## SiCl4* → SiCl3* + Cl* over Si-terminated Mo3Si(110) in the presence of 3.7 PF3 per nm², supercell area of 1.35 nm²
r2SCAN+rVV10//rev-vdW-DF2 results
remark: the same calculation in rev-vdW-DF2 missed its lab check on clean surfaces' barriers; a lower path may have been missed; DFT didn't follow the whole path
activation barrier relative to the adsorbed reactant: 0.91 eV
saddle-point energy with respect to the gaseous reactant: 0.33 eV

## bare Al(111), ordered monolayer of the thiol C6H6S (R-SH → RS* + ½ H2, R = phenyl), 3.63 molecules per nm², 1 per cell
optB88-vdW on rev-vdW-DF2 geometries results
remark: not checked against measurements; a thicker slab binds a little more weakly
SAM formation energy per molecule vs the unfunctionalized surface and gas-phase precursor (negative if exothermic): -1.59 eV

## outward diffusion of F at the ferromagnetic Co(0001) surface, 2.1 F atoms/nm², from its most stable site 2.15 to 4.3 Å deep to that up to 2.15 Å deep
rev-vdW-DF2 results
remark: not checked against measurements; a lower route may have been missed
rate prefactor ν at 300 °C: 6.1e+12 s⁻¹

## reaction Al(EtCp)Cl2* → AlCl2* + (EtCp)* on Al/Ru-terminated RuAl(110)
RPBE//rev-vdW-DF2 results
saddle-point energy with respect to the gaseous reactant: -0.86 eV

## amorphous In-Ga-Zn-O (In:Ga:Zn = 2:1:2), O atom (bonded to 2 In, 1 Ga and 1 Zn; 2.96 Å from the defect) at interstitial H (charge +1; as a hydroxyl; nearest metals In at 2.5 Å, In at 2.5 Å, In at 2.7 Å, Zn at 3.0 Å and In at 3.3 Å)
LAK on r2SCAN geometries results
remark: such values missed their lab check; a learned potential made the glass
¹⁷O quadrupole coupling constant (C_Q): 3.39 MHz

## monoclinic hafnium dioxide, Si_Hf–W_Hf center, charge +1, spin 1/2, about C1 symmetry, nucleus: W with 7 O at 1.91 to 2.22 Å, part of the defect and with the most spin
HSE results
remark: transition-metal guests' couplings missed their lab check; much of the isotropic part may be the PAW potential's error; the PAW potential made test molecules' isotropic parts too large; the orbital term is left out, and may be large; the isotropic part lacks core polarization; in a test radical the isotropic part was over 25% off the all-electron value
principal ¹⁸³W hyperfine coupling constant (smallest in magnitude): -134 MHz
principal ¹⁸³W hyperfine coupling constant (second largest in magnitude): -144 MHz
A(¹⁸³W) principal value (largest in magnitude): -245 MHz

## amorphous InGaZnO4 generated with a cooling rate of 3 K/ps, Zn atom (bonded to 4 O; 2.60 Å from the defect) at interstitial H (charge -1; as a hydroxyl; nearest metals Zn at 2.5 Å, In at 2.5 Å, Zn at 2.5 Å, In at 2.6 Å and Zn at 2.6 Å)
r²SCAN results
remark: not checked against measurements; a learned potential made the glass; it may ionize in a larger cell; metals trap two of the electrons, and in HSE06 such forms are almost never as stable as charge +1; includes a lasting rearrangement of the glass; without the cell's charged background, about 0.2 eV higher per unit of positive charge; with the core hole its sign may differ
initial-state Zn 1s binding energy relative to the average for zinc in the defect-free film: -0.06 eV
initial-state Zn 1s core-level binding energy shift relative to the same atom in the defect-free structure: -0.26 eV

## AlCl2 adsorbed on the Ir(111) surface precovered with 4.8 × 10^14 AlCl/cm², supercell area of 1.03 nm²
rev-vdW-DF2 results
remark: this method missed its lab check on clean surfaces
formation energy (reference species: Al(s), HCl(g), H2(g)): -4.27 eV
shift in adsorption energy vs. the clean surface (positive if weaker): -0.11 eV

## alpha-quartz SiO2 in P3221, Ga on Si's site next to interstitial Li, charge +1, spin 1/2, about C1 symmetry, nucleus: Si with 4 O at 1.59 to 1.70 Å, 1.7 Å from the atom with the most spin
r2SCAN on HSE06 geometries results
remark: HSE06, which gave the structure, may spread the hole too far; the isotropic part lacks core polarization
²⁹Si isotropic hyperfine coupling constant: 30.3 MHz
²⁹Si anisotropic hyperfine parameter b (with A∥ = a + 2b): 0.50 MHz

## H interstitial in amorphous In-Mg-O (In:Mg = 5:1), sample mean
HSE06 (relaxed in HSE06) results
remark: a learned potential made the glass; not checked against measurements; the RPA puts such levels lower in energy; some of its traps are shallow in r2SCAN, and may ionise in a larger cell
energy separation E_C − E_T for the +1/-1 transition between the lowest-energy sites of the two charge states: -0.89 eV

## cubic niobium mononitride in Fm-3m, cubic, under uniaxial tension along [211], all other stress components relaxed
r²SCAN results
remark: not checked against measurements; in r2SCAN the structure is unstable, or nearly so, even before it's strained; earlier instabilities weren't tested
engineering strain corresponding to the ideal tensile strength: 25 %

## Ta2N in P-3m1, free-standing 0.44 nm diameter [10-10] nanowire, 6 atoms per repeat, as Ta4N2, 300 K, current along the wire
RPBE on rescaled r2SCAN geometries results
remark: not checked against measurements; functionals differ widely on its moments; very sensitive to the Fermi level; another spin state competes
ballistic conductance: 1.04 G₀
Sharvin conductance per unit cross section G_Sh/A: 0.525 ×10¹⁵ S/m²
ballistic conductance per unit area relative to bulk: 0.769
σ/σ_bulk in the constant relaxation time approximation with τ = τ_bulk: 0.444
majority-spin fraction of the ballistic conductance: 8 %

## Ni_3 on β-Si3N4(10-10) (4.5 NH2 nm⁻² and 4.5 NH nm⁻²), most stable structure located, not reacted with the substrate
rev-vdW-DF2 results
remark: the same calculation in r2SCAN+rVV10 missed its lab check; may include a change of the surface itself; an atom lies within the surface; the program warned about an electronic state
average energy per atom needed to remove all atoms of the cluster from the surface to vacuum as free atoms: 2.83 eV

## the gas-phase ligand exchange RhF6 + AlI3 → RhF5I + AlFI2
ωB97M-V//ωB97X-D3(BJ) results
remark: not checked against measurements; spin-contaminated; a ground state's spin is unsure
reaction enthalpy ΔH_r (298 K): -229.1 kJ/mol
reaction free energy ΔG at 100 °C and 1 bar: -241.0 kJ/mol
reaction free energy ΔG at 200 °C and 1 bar: -244.1 kJ/mol
reaction free energy ΔG at 300 °C and 1 bar: -247.3 kJ/mol
reaction free energy ΔG at 400 °C and 1 bar: -250.4 kJ/mol

## Ge(111) slab with a single H atom adsorbed on every top-layer atom, band of the bend of GeH bonded to three Ge (8 modes per cell) at the reacting site after the step Ge-H* + SiMe3(NMe2) → Ge-SiMe3* + HNMe2, 1.2 nm² surface cell
r2SCAN+rVV10 results
remark: not checked against measurements; the product may have lower forms
per-cell infrared absorption intensity for light polarized normal to the surface: 1.0 km/mol

## tetragonal BaTiO3 in P4mm, N on O's site, on the 2c site with 2 Ti neighbours at a mean 1.99 Å, with the pure elements as reservoirs
HSE results
remark: the perfect host is probably unstable at 0 K; not checked against measurements
defect formation energy at the valence band maximum (q = +3): 0.49 eV

## gaseous PtOBr2, name: dibromooxoplatinum
G0W0@ωB97X-D3(BJ)//ωB97X-D3(BJ) results
remark: not checked against measurements; a ground state's spin is unsure
BE of occupied level 19 (levels counted from the highest, degeneracies grouped): 15.0 eV
BE of occupied level 20 (levels counted from the highest, degeneracies grouped): 16.0 eV
BE of occupied level 21 (levels counted from the highest, degeneracies grouped): 16.5 eV
BE of occupied level 22 (levels counted from the highest, degeneracies grouped): 16.7 eV
BE of occupied level 23 (levels counted from the highest, degeneracies grouped): 16.9 eV
BE of occupied level 24 (levels counted from the highest, degeneracies grouped): 24.4 eV

## F-covered Si(110) with one adatom bound to each topmost Si, etch step (*Si)(*SiF)SiF2 + F2(g) → (*Si)SiF3 + *SiF2 (F2 breaking the Si-Si chain bond; once the site has reacted with 1 F2), cell area 1.25 nm²
RPBE//r2SCAN+rVV10 results
remark: r2SCAN+rVV10 missed its lab check on barriers; a ligand bridges two atoms, which the equation doesn't show; a lower path may exist; for an etchant aimed at that atom, though a free one may go elsewhere; the molecule's second half may instead land elsewhere or escape
reverse activation energy: 5.95 eV

## cubic Sc2O3 in Ia-3, La migration by the interstitial mechanism, path: the lowest for long-range travel, charge +3
r²SCAN results
remark: not checked against measurements
migration energy barrier: 2.70 eV

## amorphous gallium-zinc oxide (1:2 Ga:Zn), nearest metal to an H on metal at an O vacancy holding one H (charge +1)
r2SCAN ΔSCF results
remark: not checked against measurements; a learned potential made the glass; without the cell's charged background, about 0.2 eV higher per unit of positive charge; some sites include a lasting rearrangement of the glass
lower end of the range of Zn 2p binding-energy shifts ΔE_b at 5 Zn sites (zero at the Zn mean of the film without defects): -0.03 eV
Zn 2p core-level shift (CLS) from the mean Zn 2p BE of the defect-free film, maximum across the 5 sites that are Zn: 0.52 eV

## reaction Al(CH3CH(CH2)CH3)2Cl* → Al(CH3CH(CH2)CH3)2* + Cl* on Al/Cu-terminated θ-CuAl2(101)
optB88-vdW//rev-vdW-DF2 results
remark: this method puts whole depositions too far uphill
reaction energy at infinite separation of the adsorbed species: 0.04 eV

## monoclinic gallia, vacant Ga lattice site, Ga_tet site, -3 charge state
PBEsol (partly with r2SCAN force constants) + T-matrix results
remark: not checked against measurements; the defect's scattering is probably a little low; a charged defect's resonance can depend on the cell's size; the change in the bonds probably reaches beyond the atoms calculated; a lower structure may have been missed; this charge state may not be the stable one
lowest-lying phonon scattering resonance frequency, phase-shift derived, sharp or broad: 3.0 THz

## rocksalt lead(II) selenide, Al_i center
r2SCAN+rVV10 with HSE06 band edges results
remark: a further charge may be stable; a lower state may be missing; this method missed its lab check
most positive stable charge state: 3 e
minimum stable charge state: 0.00 e

## pristine tantalum (110) substrate, surface Ta atom (bonded to 10 Ta, and to 2 C and Mo of the adsorbate; 0.1 Å above the adsorbate-free surface's top heavy atom) beside the adsorbed product of the step Mo(CO)6 → Mo(CO)5* + CO*, adsorbed at a surface density of 0.81 × 10¹⁴ per cm²
r2SCAN on r2SCAN+rVV10 geometries results
remark: the product may have lower forms
Bader charge on Ta in the ground state: 0.68 e
final-state Bader charge of Ta, including the core-hole charge: -0.06 e

## N on O's site with added H near the interface of amorphous SiO2 on β-Ga2O3(-201), distance into β-Ga2O3 from interface 1: 3.1 Å
HSE results
remark: one site in one model
integrated spin density in charge state 0: 0.00 μB

## unsupported (100) nanosheet comprising 6 cationic layers of orthorhombic Pca21-Hf0.5Zr0.5O2, each surface takes up 1 O as peroxide per 26 Å² cell, polar direction c, Hf and Zr ordered in alternate layers
one-shot HSE06 on r2SCAN+rVV10 orbitals and geometries results
remark: not checked against measurements; the bare film is only metastable
reaction energy per O added to the bare film as a peroxide from O2 (negative if favourable): 0.254 eV
shift in bulk-based ionization potential from the bare-slab value (averaged over both surfaces): -0.15 eV

## lone chlorine adatom on monolayer WS2
rev-vdW-DF2 results
remark: the same calculation in r2SCAN+rVV10 missed its lab check on barriers
surface migration energy by the hopping mechanism, easiest direction: 0.170 eV

## Na-for-W substitution in amorphous W36Si14N50, average over sites
RPBE on r2SCAN geometries results
remark: not checked against measurements; a learned potential made the glass; only 1 site gave a value; sites were chosen for an easy hop of the host's atom
solute–vacancy binding energy for an adjacent W vacancy (positive = attraction): 0.41 eV
vacancy-assisted diffusion activation energy measured from the W self-diffusion value (difference of migration barriers, less the binding to the vacancy): -0.85 eV

## single Co adatom on Pd-substituted Mo(110) (Pd in 1/4 of the top layer)
GGA-PBEsol results
remark: not checked against measurements; functionals disagree on its spin; the added element's arrangement is assumed
surface migration energy by the hopping mechanism, easiest direction: 0.896 eV
barrier for replacement of a surface-layer atom by the adatom (exchange process): 0.776 eV

## zircon-type hafnium orthosilicate, F_O–La_Hf center, spin-1/2 center with charge -1, near-Cs symmetry
HSE results
remark: this charge is never the stable one
sum of F atomic spin populations: 0.00 electrons
sum of Hf atomic spin populations: 0.06 electrons
sum of La atomic spin populations: 0.00 electrons
sum of O atomic spin populations: 0.41 electrons
sum of Si atomic spin populations: 0.54 electrons

## zinc(II) oxide, Ag_Zn–V_Zn center, net magnetization 0 μB (q = -1), 1 μB (q = -2)
HSE results
(-/2-) double acceptor level above the valence band: 1.21 eV
(-/2-) double acceptor level below the conduction band: 1.33 eV

## interstitial H in amorphous In-Ga-Mg-O with an In:Ga:Mg atomic ratio of 1:1:1, average over sites
HISS results
remark: a learned potential made the glass; not checked against measurements
lowest single-hop barrier, charge +1, proton hopping to another O: 0.78 eV